## In2Al3N5 [C2, No. 5]
DFT-LDA results
calculated largest eigenvalue gap in the neighborhood of the Fermi level: 1.870 eV
calculated electronic gap between occupied and empty levels: 1.870 eV

## Cs2NaTlF6 [Fm-3m, No. 225]
LMBJ results
calculated largest eigenvalue gap in the neighborhood of the Fermi level: 5.968 eV
calculated electronic gap between occupied and empty levels: 5.968 eV